crystal  space group  system  method  remark  result  observed
CeYCu4Si2Ge2  P4mm  m/n superlattice, m = 1, n = 1  SevenNet-l3i5 (machine-learned potential)  -  shear modulus (Hill average) 46.59 GPa; Young's modulus (Hill average) 122.0 GPa; Poisson's ratio (Hill average) 0.310; longitudinal speed of sound in a polycrystal 4.978 km/s; transverse speed of sound in a polycrystal 2.614 km/s; elastic Debye temperature 340.7 K  -
Ga2AsP  P2/m  1 + 1 superlattice  GFN1-xTB (tight binding)  -  volume 24.4 Å³/atom  -
TaAs2  I4/mmm  -  WC  -  density of states within about 0.4 eV of the Fermi level 0.469 states/eV per atom  -
PbBr2  -  two-dimensional crystal, 2L, parallel, top-layer Br over bottom-layer Pb  r2SCAN+rVV10  -  electron affinity 4.16 eV  -
TaVNbCN2  Amm2  m/n superlattice, m = 2, n = 2  PBEsol  -  density of states within about 0.4 eV of the Fermi level 0.298 states/eV per atom  -
ZrS2  -  sheet, two layers, turned 180°, S over Zr  PBE+D3(BJ)  -  electron affinity 5.37 eV  -
ZrNbCN  Pmm2  4 + 4 superlattice  WC  -  density of states within about 0.4 eV of the Fermi level 0.383 states/eV per atom  -
TaTiNb2C2  P3m1  m/n superlattice, m = 1, n = 1  PET-OMat-S (machine-learned potential)  -  shear modulus (Hill average) 79.64 GPa; Young's modulus (Hill average) 210.2 GPa; elastic constant C11 374.1 GPa; elastic constant C12 103.3 GPa; elastic constant C13 105.4 GPa; elastic constant C33 370.8 GPa  -
ordered In0.25Ga0.25Al0.5N  Pm  m/n superlattice, m = 1, n = 1  PBE  -  hole mass (harmonic mean over directions) 0.654 m_e  -
MgGeO3  Cm  -  PBE  doubtful: it includes the strain energy of another functional's geometry  formation energy -1.91 eV/atom  MgGeO3 (phase not stated): formation enthalpy -1208.3 kJ/mol (298 K)
MoTe2  -  two-dimensional crystal, bilayer, 180° twist, Te on top of Mo  rev-vdW-DF2  -  calculated band gap 0.95 eV  -
ordered In0.5Ga0.5Se0.5Te0.5  -  two-dimensional crystal, 2L, θ = 0°, Se-over-hollow registry  LDA  doubtful  ionization potential 5.00 eV  -